Calculated properties

Calculations on the F–S complex (F_O–S_O) in baddeleyite-type HfO2 (charge 0, spin 1/2, on the O site with 3 Hf at a mean 2.08 Å and the O site with 3 Hf at a mean 2.08 Å, about C1 symmetry, nucleus: Hf with 5 O at 2.12 to 2.20 Å, 1 F at 2.30 Å and 1 S at 2.40 Å, with the most spin) with HSE06 hybrid DFT (remark: hardly checked against measurements for such a metal; this charge is never the stable one; the orbital term is left out, and may be large; the isotropic part lacks core polarization) yield an isotropic ¹⁷⁷Hf hyperfine coupling a of -38.1 MHz and an axial ¹⁷⁷Hf hyperfine coupling b (A∥ = a + 2b) of -6.79 MHz.